Computed values

Fe₅Pt₃ in C2/m, no. 12; r2SCAN; magnetic moment 2.06 μB/atom
BaCuF₅ in Immm, no. 71; r2SCAN; magnetic moment 0.00 μB/atom
CuMg₁₄NiO₁₆ in Pmmm, no. 47; r2SCAN+U; magnetic moment 0.00 μB/atom
RbBa₂PuO₆ in P2₁/c, no. 14; r2SCAN; magnetic moment 0.10 μB/atom
Y₄ScIn₃ in R3̄m, no. 166; r2SCAN; magnetic moment 0.00 μB/atom
CuHfF6 in C2/m; r2SCAN+U; magnetic moment 0.00 μB/atom
Fe₃PtAl₄ in P4/mmm, no. 123; r2SCAN; magnetic moment 0.33 μB/atom
MnCu₃Au₂ in Fddd, no. 70; r2SCAN; magnetic moment 0.00 μB/atom